Formula, Space group, Case, Theory, Remark, Electron affinity χ [eV]
Cu2HgSiS3Se, Cm, "(010) surface, 11.6 Å film", HSE06, -, 4.5
In2Ga3AsSb4, Imm2, "(100) surface, 8.7 Å film", vdW-DF3-opt1, -, 4.2
monoclinic Zn3Se2Te(010) slab, Cc, 12.3 Å slab, HSE12, -, 3.4
AsS2, -, "neutral S vacancy (next to 1 S) in a sheet, cell size N_atoms = 30", r2SCAN, -, 3.8
Sr2GaSbP, P21/m, "(010) surface, 8.8 Å film", HSE12, doubtful: this k-mesh is coarse for a metal, 2.9
1T-SnSSe, -, "free-standing 2D crystal, 2 layers thick", LDA, doubtful, 5.8
orthorhombic LaZr2Sn(001) slab, Cmcm, 4.4 Å slab, r2SCAN, -, 3.3
orthorhombic In2S3(010) slab, Fddd, 5.4 Å slab, HSE06, -, 3.7